Simulation summary

At the HSE level, an interface-adjacent O vacancy in the SiO₂/4H-SiC(11̄00) heterostructure (at a depth of 0.4 Å in amorphous SiO₂ from interface 1, 2-fold coordinated by Si) (remark: one site in one model; a metastable level; this method missed its lab check) shows a thermodynamic transition level ε(+1/0) relative to the valence band maximum of amorphous SiO₂ of 2.28 eV and a (+1/0) charge transition level below the CBM of amorphous SiO₂ of 5.20 eV.